LaScPt2Ge2 (lanthanum scandium platinum germanide) in P-3m1, No. 164, (10-10) facet, 11.3 Å film by PET-OMat-S (machine-learned potential) -> specific surface energy 1.48 J m-2